r²SCAN+rVV10 predicts that C2H4 adsorbed on fluorinated β-Ga2O3(010), with 2.9 terminal F and 8.7 bridging F per nm² (coverage 0.73 per nm², intact) (remark: the surface is metastable, as it has a lower form; a bond of the surface opens) has a shortest bond from adsorbate C to surface Ga of 2.28 Å, a maximum adsorption-induced C–C bond length change of 0.032 Å and a largest change in C-H bond length on adsorption of 0.006 Å.